DFT results

## a-InGaZnO (In:Ga:Zn = 1:1:4), O atom (bonded to 1 Ga and 3 Zn; 3.91 Å from the defect) at interstitial H (charge +1; as a hydroxyl; nearest metals Zn at 2.3 Å, Zn at 2.5 Å, Zn at 2.5 Å, In at 2.6 Å and Ga at 2.7 Å)
r2SCAN results
remark: such values missed their lab check; a learned potential made the glass
quadrupole coupling C_Q of ¹⁷O: -2.83 MHz
field-gradient asymmetry η: 0.45

## amorphous SiO2 with 4.1 OH per nm², reaction O-H* + MoOCl4 → O-MoCl4(OH)*, 1.45 nm² cell, gas at 10 Pa
transition-state theory on optB88-vdW//r2SCAN+rVV10 results
remark: r2SCAN+rVV10 missed its lab check on sticking probabilities; one patch of a glass that a learned potential made; the product can fall back, so it assumes a further step that takes 1 s; the product is barely a minimum; the slab has a lower form; with estimated vibrations
log10 of the net rate per site in s⁻¹, ignoring competing reactions (150 °C): -10.9
log10 of the net rate per site in s⁻¹, ignoring competing reactions (250 °C): -11.5
log10 of the net rate per site in s⁻¹, ignoring competing reactions (350 °C): -12.0
log10 of the net rate per site in s⁻¹, ignoring competing reactions (450 °C): -12.3